Simulation summary

[SevenNet-l3i5 (machine-learned potential)] HfAuZn4 in P6/mmm, neutral Zn-on-Hf antisite, 36-atom cell, from the pure elements: ΔEf = 1.47 eV
[TPSS] Al6P3AsSb2 in P3m1, neutral Sb-on-As antisite, 48-atom cell, from the pure elements (remark: doubtful: it includes the strain energy of another functional's geometry): ΔEf = 1.04 eV
[TM] NbAuAl in No. 107, neutral Al monovacancy (V_Al), 27-atom supercell, referenced to the pure elements (remark: doubtful: it includes the strain energy of another functional's geometry): ΔEf = 2.03 eV
[r²SCAN] Sc2InS4 in I41/amd, neutral S vacancy, 28-atom cell, from the pure elements: ΔEf = 2.83 eV
[GGA-PBEsol] V2Fe3Ge in No. 194, neutral Fe monovacancy (v_Fe), 36-atom supercell, referenced to the pure elements: ΔEf = 1.42 eV
[r²SCAN] Ba2P7Br in No. 11, neutral P monovacancy (V_P) (site 3 of 5), 40-atom supercell, referenced to the pure elements: ΔEf = 2.46 eV
[r²SCAN] CsCuSe in No. 63, neutral Se monovacancy (V_Se), 36-atom supercell, referenced to the pure elements: ΔEf = 3.67 eV
[r²SCAN] TiPdPb in No. 216, neutral Ti on the Pd site (Ti_Pd), 24-atom supercell, referenced to the pure elements: ΔEf = 2.59 eV